{"formula": "HfMo3W2N6", "sg": "P3m1, no. 156", "case": "on the lattice of HfMo3Cr2N6", "xc": "SG4", "calculated band gap [eV]": 0.00}
{"formula": "CaCu3O4", "sg": "Cmmm", "case": "-0.5% uniaxial strain along [010]", "xc": "hybrid DFT (HSE06)", "remark": "doubtful", "calculated band gap [eV]": 2.61}
{"formula": "Ag3GeF7", "sg": "R3m, no. 160", "case": "-3% uniaxial strain along [11-20]", "xc": "DFT (PBEsol)", "calculated band gap [eV]": 0.62}
{"formula": "MgHf5", "sg": "P-62m", "case": "on the lattice of MgAg5", "xc": "OFR2", "calculated band gap [eV]": 0.00}
{"formula": "In3As2Sb", "sg": "P-3m1, no. 164", "case": "-1.2% uniaxial strain along [0001]", "xc": "hybrid DFT (HSE06)", "calculated band gap [eV]": 0.00}
{"formula": "CoRu3Ni3", "sg": "Imm2, no. 44", "xc": "HISS", "calculated band gap [eV]": 0.00}
{"formula": "FeIr2Al4", "sg": "P42/mmc, no. 131", "xc": "PBEsol+DMFT", "calculated band gap [eV]": 0.00}
{"formula": "Sc3CoPt2", "sg": "P4/mmm, no. 123", "case": "at 4 GPa", "xc": "DFT (r2SCAN)", "calculated band gap [eV]": 0.00}
{"formula": "GeSiO3", "sg": "P2/c, no. 13", "case": "on the lattice of SnSiO3", "xc": "DFT (LDA)", "calculated band gap [eV]": 3.33}
{"formula": "Ti9Mn3CN2", "sg": "P-3m1, no. 164", "xc": "HISS", "calculated band gap [eV]": 0.00}
{"formula": "CaN6", "sg": "Fddd, no. 70", "case": "-2.4% biaxial strain in the (100) plane", "xc": "hybrid DFT (HSE06)", "calculated band gap [eV]": 4.66}
{"formula": "tetragonal SiS2", "sg": "I-42d, no. 122", "xc": "LMBJ", "calculated band gap [eV]": 4.24}
{"formula": "Pr2CuN3", "sg": "Immm, no. 71", "xc": "DFT (r2SCAN)", "calculated band gap [eV]": 0.00}
{"formula": "Zr4P3O", "sg": "Cmmm, no. 65", "case": "+3.6% shear strain between [001] and [010]", "xc": "hybrid DFT (HSE06)", "calculated band gap [eV]": 0.00}
{"formula": "BeTe", "sg": "F-43m", "xc": "B3PW91", "calculated band gap [eV]": 3.10, "measured": "band gap 2.8 eV"}
{"formula": "Bi2AsSe2", "sg": "C2/m, no. 12", "case": "at 2 GPa", "xc": "DFT (LDA)", "calculated band gap [eV]": 0.00}
{"formula": "Ta5Rh", "sg": "C2/m", "xc": "PBEsol+DMFT", "calculated band gap [eV]": 0.00}
{"formula": "Mo2VSe2Te4", "sg": "P3m1", "xc": "r2SCAN+rVV10", "calculated band gap [eV]": 0.00}
{"formula": "In2Ge2O7", "sg": "P43212, no. 96", "xc": "hybrid DFT (HSE06)", "calculated band gap [eV]": 3.69, "measured": "In2Ge2O7 (C2/m): band gap 4.43 eV"}
{"formula": "WTa2Al8", "sg": "C2/m, no. 12", "case": "-2% uniaxial strain along [001]", "xc": "DFT (PBEsol)", "calculated band gap [eV]": 0.00}
{"formula": "NiAs-type PtSn", "sg": "P63/mmc, no. 194", "case": "+2.25% biaxial strain in the (11-20) plane", "xc": "hybrid DFT (HSE06)", "calculated band gap [eV]": 0.00, "measured": "unstrained PtSn (B8_1, P63/mmc): band gap 0 eV (a metal, no gap)"}
{"formula": "NpAu2Sn2", "sg": "I4/mmm", "xc": "hybrid DFT (HSE06)", "remark": "not the ground state", "calculated band gap [eV]": 0.00}
{"formula": "Zn2SiO4-V", "sg": "Imma", "case": "+1.5% biaxial strain in the (001) plane", "xc": "DFT (LDA)", "calculated band gap [eV]": 2.48, "measured": "unstrained Zn2SiO4 (willemite, R-3): band gap 5.4 eV"}
{"formula": "Ca2RuCoSn4", "sg": "Amm2, no. 38", "case": "+1% biaxial strain in the (001) plane", "xc": "DFT (PBEsol)", "calculated band gap [eV]": 0.00}